TiTaS2Te2, sheet / DFT-PBEsol / N(E) within ~0.2 eV of EF: 0.590 states/eV per atom
Ag₂Na₃ (space group P4/mmm) / DFT (LDA) / N(E) within ~0.2 eV of EF: 0.272 states/eV per atom
AlB2-type CaSi2 (space group P6/mmm) / DFT-PBEsol / N(E) within ~0.2 eV of EF: 0.509 states/eV per atom / Fermi-surface average of vF: 6.624 10⁵ m/s / structural energy difference relative to the R-3m form: 56.55 meV/atom
CaCu5-type Co₅La / AM05 (remark: doubtful) / N(E) within ~0.2 eV of EF: 1.587 states/eV per atom